Crystal, Space group, System, Theory, Remark, Result
orthorhombic CoNiSi2, "Pmc21, orthorhombic", +3% biaxial strain in the (010) plane, r²SCAN, -, density of states N(E) averaged over approximately E_F ± 0.2 eV 0.331 states/eV per atom
tetragonal Nb4CrN5, "I4/mmm, tetragonal", -, r²SCAN, not the ground state, density of states N(E) averaged over approximately E_F ± 0.2 eV 0.386 states/eV per atom; spin polarization ratio near the Fermi energy 7.63 %; maximum atom-resolved spin moment 2.488 Bohr magnetons
tetragonal Ba2Co2OS2F2, "I4/mmm, tetragonal", -, PBE, -, density of states N(E) averaged over approximately E_F ± 0.2 eV 0.457 states/eV per atom; spin polarization ratio near the Fermi energy -37.29 %; maximum atom-resolved spin moment 2.260 Bohr magnetons
Nb2MoReSeS7, -, "sheet, +1.5% biaxial strain in its plane", r²SCAN, -, density of states N(E) averaged over approximately E_F ± 0.2 eV 0.226 states/eV per atom; energy difference ΔE with respect to the unstrained lattice 6.633 meV atom⁻¹; avg. in-plane σ_2D (tension > 0) 2.277 N/m
hexagonal NiGe, "P63/mmc, hexagonal", -, LDA, -, density of states N(E) averaged over approximately E_F ± 0.2 eV 0.463 states/eV per atom; mean Fermi velocity ⟨v_F⟩ 7.200 10⁵ m/s; energy difference ΔE with respect to the Pnma phase 35.87 meV atom⁻¹
trigonal AuBiTe2, "P3m1, trigonal", -, WC, -, density of states N(E) averaged over approximately E_F ± 0.2 eV 0.291 states/eV per atom; mean Fermi velocity ⟨v_F⟩ 4.783 10⁵ m/s
RuCo3GeSi3, R3, -, PBEsol, -, density of states N(E) averaged over approximately E_F ± 0.2 eV 0.618 states/eV per atom; spin polarization ratio near the Fermi energy -39.39 %; maximum atom-resolved spin moment 0.280 Bohr magnetons
trigonal W2Mo, "P-3m1, trigonal", -1.5% biaxial strain in the (0001) plane, PBEsol, -, "density of states N(E) averaged over approximately E_F ± 0.2 eV 0.493 states/eV per atom; mean Fermi velocity ⟨v_F⟩ 8.111 10⁵ m/s; average in-plane normal stress (+ tensile, − compressive) -8.099 GPa"
tetragonal Ca2TaZrO6, "P4/mmm, tetragonal", at 2.5 GPa, LDA, -, density of states N(E) averaged over approximately E_F ± 0.2 eV 0.202 states/eV per atom
cubic SrPbRu2O6, "Fm-3m, cubic", on the lattice of SrCaRu2O6, PBEsol+U, -, density of states N(E) averaged over approximately E_F ± 0.2 eV 0.507 states/eV per atom; spin polarization ratio near the Fermi energy 14.69 %; maximum atom-resolved spin moment 1.156 Bohr magnetons
orthorhombic CrGa4, "Immm, orthorhombic", -, PBEsol, not the ground state, density of states N(E) averaged over approximately E_F ± 0.2 eV 0.317 states/eV per atom; spin polarization ratio near the Fermi energy -36.51 %; maximum atom-resolved spin moment 1.884 Bohr magnetons
hexagonal TaWS4, "P-6m2, hexagonal", -0.5% biaxial strain in the (0001) plane, LDA, -, density of states N(E) averaged over approximately E_F ± 0.2 eV 0.388 states/eV per atom